Task: estimate the HSE06@PBE result for monoclinic ordered Sn0.5Si0.5O2 (space group C2, no. 5).
Answer: calculated VBM–CBM gap 4.13 eV

Q: What does PBEsol give for orthorhombic Mo2W3Nb (space group Amm2, no. 38)?
A: The calculated VBM–CBM gap is 0.00 eV.